Calculations on Nb on Ge's site in rutile GeO2 [P42/mnm] (net spin 0 μB at charge +1 and 1 μB at charge 0) with r2SCAN (remark: such values missed their lab check) yield an energy released on relaxing charge state +1 from the equilibrium geometry of charge state 0 to its own of 0.75 eV, a Huang–Rhys factor for lattice relaxation after the charge-state change 0 → +1, evaluated in charge state +1 of 10, an effective vibrational energy ħΩ of the charge +1 state along the +1/0 configuration coordinate of 63 meV, an energy released on relaxing charge state 0 from the equilibrium geometry of charge state +1 to its own of 0.74 eV, a Huang–Rhys factor for lattice relaxation after the charge-state change +1 → 0, evaluated in charge state 0 of 10 and an effective vibrational energy ħΩ of the charge 0 state along the +1/0 configuration coordinate of 62 meV.

Calculations on the O atom (of those within 4 Å) whose 1s level changes most at an O vacancy (charge 0) in amorphous indium gallium zinc oxide with an atomic ratio of In:Ga:Zn = 3:2:1 with LAK on r²SCAN geometries (remark: such values missed their lab check; a learned potential made the glass; some sites may ionize in a larger cell; some sites aren't minima in HSE06; some sites include a lasting rearrangement of the glass) yield an average absolute ¹⁷O quadrupole coupling constant C_Q for 32 sites of 3.86 MHz, a minimum magnitude of the ¹⁷O quadrupolar coupling constant C_Q over 32 sites of 1.93 MHz, a maximum absolute nuclear quadrupole coupling constant C_Q of oxygen-17 among 32 sites of 5.45 MHz, a standard deviation (1σ) of the magnitude of the ¹⁷O quadrupolar coupling constant C_Q over 32 sites of 1.12 MHz, a ¹⁷O C_Q magnitude (mean of the 7 sites with 2 In and 1 Ga neighbors) of 4.21 MHz and a magnitude of the ¹⁷O quadrupole coupling constant C_Q (e²qQ/h), mean of 3 sites bonded to 3 In of 4.89 MHz.

Calculations on W replacing Al at the coincident-site interface formed by Al-terminated θ-CuAl2(001) and O-terminated α-quartz SiO2(0001) (1 solute per 1.08 nm², 3:5 surface unit cell match, twist angle 15°, SiO2 strain 3.5% and -0.4%) with PBEsol (remark: the same calculation in r2SCAN missed its lab check; an idealized interface, with no sites tried inside the SiO2; the partner has distorted; the conductor would break within itself first; the fracture surfaces are metastable; the bare oxygen-rich face may have a lower form) yield a Rice-Wang embrittlement energy per solute atom, signed negative for embrittlers and positive for cohesion enhancers, solute ending up on the CuAl2 fracture surface of 0.09 eV.

With RPBE//r²SCAN+rVV10, we obtain for the ligand transfer F* + SiHCl(CH3)2 → H* + SiFCl(CH3)2, which hands H to a top Al atom (originally bonded to 5 F) on α-AlF3(01-12) (CN = 5 site) (surface unit cell of 1.92 nm²) (remark: r2SCAN+rVV10 missed its lab check on barriers; a lower path may exist) an Ea from the adsorbed state of 2.38 eV, a transition-state energy relative to the separated reactants of 2.28 eV and a reverse activation energy from the adsorbed products of 0.18 eV.

With LAK on r²SCAN geometries, we obtain for an O atom (bonded to 4 In; 3.76 Å from the defect) at an O vacancy (charge 0; the missing O was bonded to 2 In and 1 Ga; nearest metals In at 1.7 Å, In at 1.9 Å, Ga at 2.0 Å, In at 3.6 Å and In at 3.8 Å) in amorphous indium-gallium oxide (2:1 In:Ga) (remark: such values missed their lab check; a learned potential made the glass) a ¹⁷O NMR quadrupolar coupling parameter C_Q of 2.93 MHz.

Calculations on an oxygen vacancy adjacent to silicon substituting for hafnium in HfO2 [No. 29] (charge +1, spin 1/2, on the O site with 4 Hf at a mean 2.18 Å, about C1 symmetry, nucleus: Hf with 6 O at 2.05 to 2.24 Å, 3.37 Å from the atom with the most spin) with HSE06 (remark: hardly checked against measurements for such a metal; the electron may be partly the host's own; the orbital term is left out, and may be large; the isotropic part lacks core polarization) yield a ¹⁷⁷Hf HFC principal value Aii (lowest in magnitude) of 13.2 MHz, a ¹⁷⁷Hf A-tensor eigenvalue of intermediate magnitude of 16.0 MHz and a largest-magnitude principal value of the ¹⁷⁷Hf hyperfine tensor of 36.5 MHz.

Calculations on the lithium interstitial adjacent to zinc substituting for gallium in beta-Ga2O3 [No. 12] (lowest-energy configuration for each charge state) with HSE06 (remark: not checked against measurements) yield a relaxation volume (charge state +2, electron reservoir at the VBM) of 12.8 Å3 and a charge-state +2 relaxation volume, Fermi level pinned to the conduction band edge of 27.7 Å3.

With RPBE, we obtain for a normal Ga-O bond near the interface of a-SiO2 on beta-Ga2O3(-201) (0.0 Å into the β-Ga2O3 from interface 1, total charge 0, reaction: Ga-O + HF → Ga-F + H-O) (remark: one path at one site in one model; a route with other bond changes is lower; may include a change elsewhere in the stack; not checked against measurements) an activation barrier in the forward direction of 0.89 eV and an activation energy of the reverse reaction of 0.46 eV.

With r2SCAN, we obtain for an O atom (bonded to 2 In and 1 Ga; 2.59 Å from the defect) at an O vacancy holding one H (charge -1; as H on metal; the missing O was bonded to 2 In and 1 Ga; nearest metals Ga at 1.5 Å, In at 1.8 Å, In at 2.3 Å, Ga at 3.0 Å and Ga at 3.3 Å) in amorphous indium-gallium oxide (1:1 In:Ga) (remark: not checked against measurements; a learned potential made the glass; it may ionize in a larger cell; metals trap two of the electrons, and in HSE06 such forms are almost never as stable as charge +1; without the cell's charged background, about 0.2 eV higher per unit of positive charge; with the core hole its sign may differ) an initial-state O 1s core-level shift (CLS) from the mean O binding energy in the defect-free film of -0.16 eV and an O 1s binding energy shift without final-state effects, relative to the same atom in the absence of the defect of 0.01 eV.

With harmonic transition-state theory on optB88-vdW//rev-vdW-DF2, we obtain for the Ni(111) surface reaction step Al(CH3)3Cl(s) + NiCl(s) → Al(CH3)2Cl(s) + Ni(CH3)Cl(s), with (s) denoting an adsorbed surface species (remark: the same calculation in rev-vdW-DF2 missed its lab check on barriers; a bond is so stretched that an adsorbate may be little more than its pieces; a pose with a barely broken bond is lower; the path may rise further; the path may not begin at the reactant's pose; only an estimate, as no saddle converged) a log10 of the backward rate constant in site⁻¹ s⁻¹ at 300 °C and unit coverages of 5.5.

Calculations on vacancy-compensated Eu-doped Pca2₁ HfO2, Eu on 18.8% of cation sites and vacancies on 4.69% of O sites (0 GPa, Hf26Eu6O61 quasirandom supercell, single configuration, single domain, 1-axis on the long axis, 3-axis on the polarization vector as defined from cubic fluorite) with HSE06 (remark: not checked against measurements; the polar phase is strongly distorted; a more distorted form of the stress-free polar phase is lower) yield a stiffness matrix element C11 of 304 GPa, a stiffness matrix element C22 of 366 GPa, a stiffness matrix element C33 of 369 GPa, a stiffness matrix element C23 of 123 GPa, a stiffness matrix element C13 of 105 GPa and a stiffness matrix element C12 of 119 GPa.

With PBEsol, we obtain for the band of the O-H stretch of OH bonded to Al and Hf (the higher in wavenumber of 2 such; one mode per cell) at the reacting site after the step O-H* + HfCl4 → O-HfCl3* + HCl on hydroxylated α-Al2O3(1-102) with terminal and bridging OH densities of 4.1 and 4.1 nm⁻² (1.2 nm² supercell) (remark: such values missed their lab check in r2SCAN+rVV10; the product may have lower forms) a harmonic vibrational frequency of 3705 cm^-1.

With DD-PBE0 on HSE06 geometries, we obtain for Si on Al's site next to interstitial N in wurtzite AlN [P63mc] (charge +1, spin 1/2, about Cs symmetry, nucleus: Al with 4 N at 1.86 to 1.88 Å, 2.9 Å from the atom with the most spin) a ²⁷Al CQ of 7.03 MHz and a Voronoi atomic spin population ρ of 0.000 electrons.

Calculations on Sn substituting for Ru at the Σ3 (111)[1-10] symmetric tilt grain boundary in CsCl-type RuAl (solute coverage of 6.49 nm⁻²) with LAK + Landauer transport (remark: the same calculation in r2SCAN missed its lab check on pure metals' clean boundaries; the solute hardly binds there; the solute's site lies off the boundary plane; the solute changed the boundary's structure; may not be converged) yield a solute-induced increase in specific grain boundary resistance of 0.82 fΩ m², a resistance–area product (RA) of 2.35 fΩ m², a mean electron reflection probability of 76.5 % and a G/A (Landauer) of 0.3260 ×10¹⁵ S/m².

With detailed balance with unit sticking on r²SCAN+rVV10//rev-vdW-DF2, we obtain for Mo(PF3)6 adsorbed on Mo/N-terminated β-Mo2N(001) (remark: the same calculation in rev-vdW-DF2 missed its lab check on binding energies) a log₁₀ of the desorption rate coefficient in s⁻¹ at 200 °C of 8.5, a log₁₀ of the desorption rate coefficient in s⁻¹ at 300 °C of 9.9 and a log₁₀ of the desorption rate coefficient in s⁻¹ at 400 °C of 11.0.

Calculations on the hydrogen interstitial in inverse spinel Zn2SnO4 [No. 91] with HSE06 yield a shortest H–O bond length, q = +1 of 0.98 Å.

With TASK on r²SCAN geometries, we obtain for In2O3 (Ia-3) with B on 3.12% of the In sites (9.5×10²⁰ cm⁻³) (periodic array of neutral dopants, site beside 6 O, at the undoped r2SCAN lattice, site symmetry 1, no spin-orbit coupling) (remark: not checked against measurements; another form is close in energy, and other methods may prefer it) an electron–dopant coupling strength (RMS matrix element × cell volume, Δk = 0.62 Å⁻¹, 1.21 eV from the CB edge) of 81 eV Å³.

Calculations on an O atom (bonded to 1 Ga and 3 Zn; 3.46 Å from the defect) at an O vacancy with one H 4.2 Å away (charge -1; as H on metal; the missing O was bonded to 4 Zn; the metals nearest to the vacant site are Zn at 1.5 Å, Zn at 1.7 Å, In at 2.1 Å, Zn at 2.7 Å and Zn at 3.3 Å) in amorphous indium gallium zinc oxide with an atomic ratio of In:Ga:Zn = 1:1:4 with r2SCAN (remark: such values missed their lab check; a learned potential made the glass; it may ionize in a larger cell; metals trap two of the electrons, and in HSE06 such forms are almost never as stable as charge +1) yield a ¹⁷O NMR quadrupolar coupling parameter C_Q of 2.21 MHz and a quadrupolar asymmetry parameter ηQ of 0.62.

Calculations on scission of the Sn-O linkage in Sn(OH)3-OSn(OH)2CH3, a cluster model for a tin-oxo photoresist, by the OH⁻ anion in water (3 more waters included explicitly, 1 mol dm⁻³ etchant, proceeds by hydrolysis) with ωB97M-V/C-PCM//B3LYP-D4 (remark: this method missed its lab check; the metal has fewer neighbors than in many solids, so may react far more easily than its film; the metal may hold too few waters; ωB97M-V's barriers on metals are below measured ones; forms with a further bridge, which can be much lower, were left out) yield a Gibbs free energy barrier at 25 °C (largest rise from the reactants or any preceding minimum) of 39.2 kJ/mol and a decadic logarithm of the Eyring–Polanyi rate per bond in s⁻¹ at 25 °C with etchant at 1 mol dm⁻³ of 5.9.

Calculations on solution-phase oxidation of the Ge-Ge linkage of Ge(OH)3-GeH3 (a molecular cluster representing germanium) by H2O2 together with NH3 in water (+3 explicit H2O, [preassociated etchant] = 1 M, stepwise oxidation) with B3LYP-D4/C-PCM (remark: this method missed its lab check; ωB97M-V's barriers for Ge and SiGe are far above those from measured etch rates) yield a free energy difference at 25 °C between the two points that fix the ωB97M-V barrier (upper minus lower) of 82.4 kJ/mol.

With harmonic transition-state theory on rev-vdW-DF2, we obtain for the reaction Al(CH3CH(CH2)CH3)2(acac)* → Al(CH3CH(CH2)CH3)(acac)* + CH3CH(CH2)CH3* on Al/Cu-terminated θ-CuAl2(101) (acac: acetylacetonate) (remark: this method missed its lab check on barriers) a lg(k_fwd/s⁻¹) at 200 °C of 8.2, a lg(k_fwd/s⁻¹) at 300 °C of 9.0, a lg(k_fwd/s⁻¹) at 400 °C of 9.6, a log10 of the backward rate constant in site⁻¹ s⁻¹ at 300 °C and unit coverages of 1.8 and a log10 γ at 300 °C, γ = reaction probability per gas-surface collision of -1.2.

With PBEsol, we obtain for polar orthorhombic (Pca21) ZrO2 with Sc on 12.5% of the cation sites and Mo on 6.25% of the cation sites (stress-free, one quasi-random Zr26Sc4Mo2O64 cell, single domain, axis 1 the long one and 3 along the polarization as counted from fluorite) (remark: not checked against measurements) a d33,f (clamped film, along c) of -5.46 pm/V.

With DD-r²SCAN, we obtain for chlorine substituting for arsenic in GaAs (total magnetic moment 1 μB for q = +1 and 0 μB for q = 0) (remark: one charge is never the lowest (negative U); one vibration describes it poorly; from an extrapolated curve; such values missed their lab check) a Huang–Rhys factor for lattice relaxation after the charge-state change 0 → +1, evaluated in charge state +1 of 100.

Calculations on the reaction B-O + H2 → B-H + H-O of one molecule with one B-O bond in borosilicate glass with four B to 15 Si (modelled as Si30B8O72) (at one 1.37 Å bond picked for a low transition state, with the attacked B bonded to 3 O, and the leaving O to 1 B and 1 Si at an angle of 125° to the bond) with r²SCAN on r²SCAN+rVV10 geometries (remark: not checked against measurements; the glass is a bond-switching model) yield an energy of the molecular precursor state relative to the gas-phase molecule plus the empty glass of 0.01 eV.

Calculations on a V_O carrying 2 extra H atoms near the amorphous Al2O3/orthorhombic Hf0.5Zr0.5O2(100) interface (at a depth of 0.0 Å in amorphous Al2O3 from interface 1) with HSE06 (remark: one site in one model; a metastable level; the glass itself may hold the carrier; this method missed its lab check) yield a position of the +2/+1 level above the valence-band top of orthorhombic Hf0.5Zr0.5O2 of 4.88 eV, a position of the 0/-1 level above the valence-band top of orthorhombic Hf0.5Zr0.5O2 of 5.27 eV and a position of the -1/-2 level above the valence-band top of orthorhombic Hf0.5Zr0.5O2 of 5.21 eV.

With optB88-vdW//rev-vdW-DF2, we obtain for Al(N(CH3)2)2(iPr-amd) adsorbed on Al-terminated NiAl(100) (iPr-amd: N,N'-diisopropylacetamidinate) (remark: the same calculation in rev-vdW-DF2 missed its lab check on binding energies) a ΔG_ads (harmonic approximation, 200 °C, 10 Pa) of -1.24 eV, a ΔG_ads (harmonic approximation, 300 °C, 10 Pa) of -0.84 eV and a ΔG_ads (harmonic approximation, 400 °C, 10 Pa) of -0.44 eV.

With r²SCAN+rVV10, we obtain for a cluster of 3 Mg atoms on the clean β-Si3N4(0001) surface (minimum-energy piled-up or vertical arrangement) (remark: an atom lies within the surface; the surface is metastable, as it has a lower form) a shortest Mg-Mg internuclear distance in the cluster of 3.11 Å, a shortest interatomic distance to N in the surface of 1.97 Å, a cluster charge by Bader (QTAIM) partitioning of 4.78 e, a cluster-projected net spin moment, Hirshfeld scheme of 0.0 Bohr magnetons and an adhesion energy from a single-point free-cluster reference at the supported geometry (positive if bound) of 8.91 eV.

With PBEsol, we obtain for Na-Sc codoped zincblende ZnO with 25% and 25% of the cations replaced, respectively (zero external stress, random alloy modelled by one Zn24Na12Sc12O48 SQS) (remark: not checked against measurements) an energy relative to the rock salt phase of 166.3 meV per formula unit.

With r2SCAN, we obtain for an O atom (bonded to 1 In, 1 Ga and 1 Zn; 3.26 Å from the defect) at interstitial H (charge +1; as a hydroxyl; nearest metals Ga at 2.3 Å, Zn at 2.4 Å, Zn at 2.5 Å, Zn at 2.7 Å and Ga at 2.9 Å) in amorphous indium gallium zinc oxide with an atomic ratio of In:Ga:Zn = 1:3:2 (remark: not checked against measurements; a learned potential made the glass; includes a lasting rearrangement of the glass; without the cell's charged background, about 0.2 eV higher per unit of positive charge; with the core hole its sign may differ) an initial-state O 1s core-level shift (CLS) from the mean O binding energy in the defect-free film of 0.10 eV and an O 1s binding energy shift without final-state effects, relative to the same atom in the absence of the defect of 0.17 eV.

With HSE06-D3(BJ)//r²SCAN+rVV10, we obtain for the etch step F2(g) → F (on the site's neighbour Ge) + F (on the site's own Ge), with the surface's Ge-Ge (the named bond) parted (the first reaction of F2 near the Ge-Ge chain bond of (*Ge)(*GeH)2GeF) on H-terminated Ge(110) (one H per surface Ge atom) (1.36 nm² supercell) (remark: not checked against measurements) a reaction energy ΔEr (product relative to isolated reactants) of -5.46 eV.

With ωB97M-V/SMD//B3LYP-D4, we obtain for the aqueous cleavage of the Si-O bond of Si(OH)3-OAs(OH)2 (a cluster model of arsenic-doped oxide) by HF with H3PO4 (3 further explicit waters, etchant at 1 mol/L, its parts already together, associative path) (remark: this method missed its lab check) an electronic energy of the product complex relative to the isolated reactants of -72.4 kJ/mol.

With PBEsol on HSE06 geometries, we obtain for an oxygen self-interstitial adjacent to niobium substituting for zirconium in monoclinic ZrO2 (charge 0, spin 1/2, about C1 symmetry, nucleus: Zr with 8 O at 2.05 to 2.38 Å, 2.19 Å from the atom with the most spin) (remark: this charge is never the stable one; the isotropic part is numerically unsure by about 3 MHz; the isotropic part lacks core polarization) an isotropic component of the ⁹¹Zr hyperfine tensor of 10.6 MHz.